Na5PuO6 (sodium plutonium oxide) in C2/m by r2SCAN => maximum spin magnetic moment on a single atom 1.183 Bohr magnetons
Ti4InC2P(11-20) slab in P-6m2, thickness t = 6.2 Å by PBEsol => surface energy σ 2.43 J/m2
Sc2N (scandium nitride) in R-3m, (11-20) slab, thickness t = 9.6 Å by r2SCAN => N(E) within ~0.2 eV of E_F 0.961 states/eV per atom
BaCa2Br6 (barium calcium bromide) in P-31m, neutral Br vacancy, 27-atom supercell, elemental reference states by r2SCAN => defect formation enthalpy ΔH_f 4.49 eV
powellite (calcium molybdenum oxide), Ta on the Mo site, 1/8 substitution by HSE06 => net spin magnetic moment per cell 1 Bohr magnetons
CaAuBi2 in I4/mmm, (100) surface, 4.7 Å film by HSE06 => N(E) within ~0.2 eV of E_F 0.311 states/eV per atom
SrPtAu11 in P-1, Ni substituting for Au (next to 11 Au, 1 Pt and 1 Sr), 1 in 22 by r2SCAN => lattice parameter a 5.669 angstrom, b-axis length 7.175 angstrom, unit-cell edge length c 7.220 angstrom, atomic volume change ΔΩ/Ω_0 -0.548 %
Pd-Ag-Ga compound Pd2AgGa, (110)-cut slab, thickness of about 8 Å, with substitution of the outermost Ag by Cd by HSE06 => work function 4.37 eV
In13Bi3 in Amm2, neutral H interstitial, 32-atom cell, Bi-rich by r2SCAN (remark: doubtful: it includes the strain energy of another functional's geometry) => defect formation enthalpy ΔH_f 0.60 eV
Y-Ta-Al compound YTaAl in P4/nmm by PBEsol => formation energy -0.19 eV atom⁻¹
Ca-Pd-Cu compound Ca2Pd2Cu in Fdd2, (100) slab, thickness t = 9.6 Å by EV93 => work function 2.84 eV
Fe6Ga2Al in C2/m, (100) surface, 7.9 Å film by HSE06 (remark: doubtful: it includes the strain energy of another functional's geometry) => surface energy σ 1.59 J/m2